DFT results

## Cs2LiFeCl6 (space group Fm-3m)
r²SCAN results
remark: not the ground state; doubtful
hole mass (harmonic mean over directions): 1.206 m_e

## lithium cadmium gallium sulfide LiCd2GaS4 (space group I-4, #82), +3% biaxial strain in the (001) plane
GLLB-SC results
hole mass (harmonic mean over directions): 0.651 m_e

## lanthanum platinum oxide La4PtO8 (space group Cmmm, #65), at 3 GPa
PBEsol results
remark: doubtful
hole mass (harmonic mean over directions): 6.424 m_e

## C7H5Br2NO2 (space group P-1, #2), +1% uniaxial strain along [010]
r²SCAN+rVV10 results
hole mass (harmonic mean over directions): 2.569 m_e
energy relative to the unstrained cell: 0.096 meV/atom
uniaxial stress, positive in tension: 0.269 GPa

## AlSiO3 (space group P-31m, #162), +2% uniaxial strain along [1-100], other dimensions held
r²SCAN results
hole mass (harmonic mean over directions): 0.846 m_e
energy relative to the unstrained cell: 4.975 meV/atom
uniaxial stress, positive in tension: 7.277 GPa

## rubidium silver niobium oxide Rb2AgNbO4 (space group I-42m, #121)
PBEsol results
hole mass (harmonic mean over directions): 1.907 m_e

## HgAl2Po4 (space group I-4, #82)
r²SCAN results
hole mass (harmonic mean over directions): 0.130 m_e

## tin bromide SnBr2 (space group Pnma, #62), -1.5% uniaxial strain along [001]
LDA results
remark: doubtful
hole mass (harmonic mean over directions): 0.573 m_e

## Sb4N6S (space group Pnnm)
LAK results
hole mass (harmonic mean over directions): 2.244 m_e

## ordered RbMg0.5Cd0.5F3 (space group Fm-3m, #225), -2% biaxial strain in the (001) plane
PBEsol+D3 results
remark: doubtful
hole mass (harmonic mean over directions): 2.610 m_e

## Li2BaGeO4 (space group I-42m)
r²SCAN results
remark: doubtful
hole mass (harmonic mean over directions): 1.232 m_e

## half-Heusler TiNiGe, +1.6% uniaxial strain along [111]
r²SCAN results
hole mass (harmonic mean over directions): 0.795 m_e
energy relative to the unstrained cell: 2.945 meV/atom
uniaxial stress, positive in tension: 3.968 GPa

## IrSbP (space group P2_1/c, #14), +1.6% biaxial strain in the (001) plane, other dimensions held
TASK results
remark: doubtful
hole mass (harmonic mean over directions): 0.298 m_e

## yttrium aluminum gallium nitride YAl2GaN4 (space group Cmmm, #65)
revTPSS results
hole mass (harmonic mean over directions): 0.597 m_e

## ScBr2I (space group C2/m, #12)
rev-vdW-DF2 results
hole mass (harmonic mean over directions): 0.695 m_e

## C22H2F10O2S3 (space group P-1, #2)
HISS results
remark: doubtful
hole mass (harmonic mean over directions): 5.253 m_e

## post-aragonite CaCO3, at 8 GPa
rSCAN results
hole mass (harmonic mean over directions): 1.333 m_e

## Hf3SiO8 (space group I-42m)
vdW-DF results
hole mass (harmonic mean over directions): 2.362 m_e

## Zn5CdS2Se4 (space group P1, #1)
PBEsol results
hole mass (harmonic mean over directions): 0.252 m_e

## KZnCoH6 (space group P312), at 10 GPa
PBEsol results
hole mass (harmonic mean over directions): 1.110 m_e

## Cs2ThI6 (space group Fm-3m)
r²SCAN results
remark: doubtful
hole mass (harmonic mean over directions): 1.077 m_e

## cubic CdSe (space group F-43m, #216), +2.25% uniaxial strain along [111]
PBEsol results
hole mass (harmonic mean over directions): 0.130 m_e
energy relative to the unstrained cell: 2.569 meV/atom
uniaxial stress, positive in tension: 1.388 GPa
measured: unstrained CdSe (P63mc): hole mass 0.6 m_e (density-of-states)

## C6Br6 (space group P2_1/c, #14)
rev-vdW-DF2 results
remark: doubtful
hole mass (harmonic mean over directions): 1.557 m_e

## RbIBr2 (space group R-3m, #166)
GLLB-SC results
remark: doubtful
hole mass (harmonic mean over directions): 2.455 m_e